- TaN (space group P-62m), (10-10) surface, 7.5 Å film: PBE (remark: doubtful: it includes the strain energy of another functional's geometry) γ$_{surf}$ 2.78 J/m^2
- ScIn2AlO6 (space group R3), Pb substituting for Sc, 1 in 4: PBE maximum spin magnetic moment on a single atom 0.221 μ_B
- VSnS4 (space group C2/m): PBE+D3(BJ) formation energy from the elements -0.65 eV/atom
- GaTlPAs (space group R3m, No. 160): PBEsol+D3 computed HOMO-LUMO gap 0.000 eV
- α-TiCl$_3$, nanosheet, 1L: LDA energy of cleavage 0.18 J/m^2
- monoclinic AlCl3 (space group C2/m): HSE06 computed band gap 6.53 eV
- wurtzite AlN (space group P63mc), (10-10) surface, 13.5 Å film: PBE E$_{vac}$ − E$_{VBM}$ 5.73 eV [measured: AlN (P63mc): ionisation energy 9.5 eV (air-exposed epitaxial film, unchanged after sputter and anneal, synchrotron ARUPS)]
- Fe, slab model of the (0001) surface, ca. 10 Å thick, outermost iron exchanged for cobalt: PBEsol (remark: doubtful) net magnetization 0.70 Bohr magnetons per atom
- HgCd$_4$Te$_2$Se$_3$ (space group Cm, No. 8): Stillinger-Weber (force field) G$_{VRH}$ 23.49 GPa, Hill-averaged Young's modulus 60.65 GPa, Γ-point frequency of the computational cell's topmost phonon branch 242.4 cm^-1, ΔE$_{mix}$ vs. Imm2 Cd$_4$HgTe$_5$ and Imm2 Cd$_4$HgSe$_5$ 15.94 meV atom⁻¹, isotropic Poisson ratio (VRH) 0.291, v$_L$ (polycrystal) 3.557 km s⁻¹
- Ni3Fe (space group Pmmn), (100) surface, 8.0 Å film: PW91 work function 4.93 eV
- In$_8$Se$_7$S (space group Pm, No. 6): PBE+D3(BJ) formation energy from the elements -0.49 eV/atom
- MoZrS$_4$ (space group P-6m2, No. 187), Nb$_{Mo}$, x_Nb = 25%: LDA (VWN) density of electronic states g(E) within roughly 0.4 eV on either side of the Fermi level 0.312 states/eV per atom
- B$_4$N$_3$P (space group Cm, No. 8): HSE06@PBE computed direct gap E$_g$,dir 1.939 eV
- TiZrHfN$_3$ (space group Imm2, No. 44), neutral Ti$_{Hf}$, supercell of 30 atoms: BLYP density of electronic states g(E) within roughly 0.4 eV on either side of the Fermi level 0.414 states/eV per atom
- (11-20) GaZnPS surface (space group R3m, No. 160), 5.7 Å thin film: PBEsol mean NN distance 2.300 Å, vertical distance between the film's topmost and bottommost nuclei 4.303 Å, closest atom–atom distance 2.267 Å
- PtSeTe (space group P3m1, No. 156): PBEsol density of electronic states g(E) within roughly 0.2 eV on either side of the Fermi level 0.339 states/eV per atom
- Ga$_2$CaP$_2$ (space group P6$_3$/mmc, No. 194), neutral Ca$_{i}$, relative to the pure elements, supercell of 30 atoms: PBE formation energy 0.92 eV
- AlAs (space group Imm2, No. 44), neutral Al$_{i}$, in-plane strain: -1.6% biaxial, plane: (110), cell size: 32 atoms, μ_Al at the Al-rich limit: PBE (remark: doubtful: it includes the strain energy of another functional's geometry) formation energy 3.90 eV
- (10-10) delta-SnAu surface (space group P6$_3$/mmc, No. 194), 3.8 Å thin film: PET-OMAD-S (machine-learned potential) γ$_{surf}$ 0.55 J/m^2
- Sn$_2$InAg$_5$ (space group Pmm2, No. 25): PBEsol density of electronic states g(E) within roughly 0.4 eV on either side of the Fermi level 0.305 states/eV per atom
- BaSrSnTiO6 (space group F-43m): SevenNet-0+D3(BJ) (machine-learned potential) bulk modulus B$_0$ 160 GPa
- GaIn$_3$Se$_4$ (space group P3m1, No. 156), S$_{Se}$ (site 4 of 4), 1 in every 16 substituted: LDA (remark: doubtful: it includes the strain energy of another functional's geometry) energy of substitution -0.26 eV
- NiPtK$_4$ (space group R-3m, No. 166): PBEsol maximum spin magnetic moment on a single atom 0.110 μ_B
- Au$_3$Ir$_2$Pt (space group P4mm, No. 99): LDA average volume per atom 15.5 Å³ per atom